reaction Rh(C2H4)2(acac)* → Rh(C2H4)(acac)* + C2H4* on Rh(111) precovered with 15.9 Zn per nm², 1.57 nm² cell, acac: acetylacetonate | r2SCAN+rVV10//rev-vdW-DF2 (remark: the same calculation in rev-vdW-DF2 missed its lab check on clean surfaces' barriers; the slab's lower magnetic state isn't used) | forward barrier E$_a$,fwd, referenced to the adsorbed reactant 0.59 eV | transition-state energy relative to the gas-phase reactant -0.42 eV